DFT results

bare monoclinic ZrO2(001), etch step SF6(g) → F (on 2 Zr) + SF5 (on 1 O and 1 Zr) (SF6 breaking its S-F bond), 1.07 nm² cell | rev-vdW-DF2//r²SCAN+rVV10 (remark: not checked against measurements; a lower path may exist; the surface is metastable, as it has a lower form) | E(TS) − E(adsorbed state) 0.90 eV | energy of the transition state relative to the isolated reactants 0.65 eV | activation barrier in the reverse direction 3.51 eV | highest overall barrier between any state and a later state on the energy profile 0.90 eV